First-principles data

Within r²SCAN+D3(BJ), Zr$_{2}$Hf$_{2}$S$_{7}$Se in P3m1 is found to have a formation energy of -1.84 eV/atom.
Within WC, MgCuInTe3 in Cm (remark: doubtful: it includes the strain energy of another functional's geometry) is found to have a formation energy of -0.35 eV/atom.
Within HSE06 hybrid DFT, Ca4Bi2O in I4/mmm is found to have a cell volume per atom of 26.6 Å3/atom.
BaAl2TiO6 in R32 was studied in DFT (PBEsol), where its hole conductivity effective mass (directional harmonic mean) equals 0.967 m0.
VAgI$_{4}$ in C2 was studied in HLE16, where its maximum spin magnetic moment on a single atom equals 2.596 μ_B.
Within MACE-MPA-0 (machine-learned potential), MoFeMn$_{2}$O$_{6}$ in R3 is found to have a lowest optical-branch frequency at the BZ center (negative for an imaginary mode) of 99.34 cm^-1.
Within vdW-DF3-opt2, KCsI$_{2}$O$_{6}$ in Pm ((001) plane strained biaxially by +0.75%) is found to have a calculated bandgap of 3.14 eV.
Within DFT (PBEsol), VSiO$_{2}$ in R$\bar{3}$m is found to have a formation energy of -1.81 eV/atom.
Within DFT-LDA, AgC$_{6}$F$_{5}$ in Cmcm (+2.25% shear, axes [001] and [100]) is found to have an effective mass of electrons of 1.43 m0.
LiO in F$\bar{4}$3m was studied in r2SCAN meta-GGA, where its average DOS within approximately ±0.2 eV of the Fermi level equals 1.859 states/eV per atom, its mean Fermi velocity ⟨v$_{F}$⟩ equals 1.663 10⁵ m/s and its energy per atom referenced to the P63/mmc structure equals 829.8 meV/atom.
PbTaNO2 in P4mm (on the lattice of CaTaNO2) was studied in r2SCAN meta-GGA (remark: doubtful), where its effective mass of electrons equals 0.59 m0.
Within HSE06 hybrid DFT, Ga$_{2}$CaSr$_{2}$As$_{4}$ in C2/m ((001) plane strained biaxially by -1.2%) is found to have a calculated minimum direct band gap of 0.461 eV.
Within r2SCAN meta-GGA, Ag$_{3}$AsS$_{4}$ in Pmn2$_{1}$ ((100) plane strained biaxially by +2%, remaining dimensions unchanged) is found to have a calculated minimum direct band gap of 0.740 eV.
Within PET-OMat-S (machine-learned potential), Cu$_{7}$Ti$_{2}$ in Fmmm is found to have a lowest optical-branch frequency at the BZ center (negative for an imaginary mode) of 61.45 cm^-1.
Al$_{2}$Fe$_{3}$ in Fdd2 ((010) plane strained biaxially by -2.4%) was studied in DFT (PBEsol), where its magnetic moment equals 1.14 μB per atom.
Within DFT (PBEsol), InAlS3 in P63/mmc (+1% biaxial strain in the (10-10) plane) is found to have a lattice parameter c of 15.36 Å, a ρ of 3.837 g cm⁻³, a ⟨d$_{NN}$⟩ of 2.421 Å, a d$_{min}$(S–first shell) of 2.266 Å, a largest S–ligand distance in the first coordination shell of 2.664 Å and a lattice strain perpendicular to the (10$\bar{1}$0) planes of -1.075 %.